{"compound": "SiAs2O6F2", "space_group": "P-3", "method": "r2SCAN+rVV10", "calculated least direct gap [eV]": 4.69}
{"compound": "U2ZrB2N3", "space_group": "Cmmm", "method": "r2SCAN", "calculated band gap [eV]": 0.00}